{"formula": "H/Ge(001)-(2×1) with ε∥ = −1.5%", "case": "reaction H* + H* → H2(g) (recombinative desorption) at the two atoms of one dimer (Ge-H and Ge-H), surface supercell of 2.48 nm²", "xc": "HSE06-D3(BJ)//r2SCAN+rVV10 with a ωB97M-V cluster correction", "remark": "not checked against measurements", "reaction energy including product desorption [eV]": 1.50, "energy of reaction to the adsorbed products (desorption not included) [eV]": 1.40, "energy needed to release the adsorbed product into the gas phase [eV]": 0.09}
{"formula": "surface reaction CH2C(O)CHC(CH)O* + O* ⟶ CH2C(O)CHC(C)O* + OH* on the Mo(321) slab", "xc": "RPBE//rev-vdW-DF2", "remark": "not checked against measurements", "reaction energy relative to isolated adsorbed species, without coadsorbate interactions [eV]": 0.00}
{"formula": "*Si3H8 → *SiH3SiH2 + *SiH3 on the Si-terminated (112) facet of tetragonal-phase WSi2", "xc": "RPBE//rev-vdW-DF2", "remark": "not checked against measurements", "reaction energy relative to isolated adsorbed species, without coadsorbate interactions [eV]": -1.44}
{"formula": "Si0.5Ge0.5(100)-(2×1), with one F on each dimer atom", "case": "etch step (*Si)SiF3 → *SiF + SiF2(g) (SiF2 leaving; once the site has reacted with 2 F2), Si site starting with three Si–F bonds (1.56, 1.59, 1.60 Å) and one Si–Si bond (2.34 Å), 1.22 nm² periodic cell", "xc": "RPBE//r2SCAN+rVV10", "remark": "r2SCAN+rVV10 missed its lab check on desorption; one random arrangement of the alloy", "net reaction energy after product desorption [eV]": 1.31}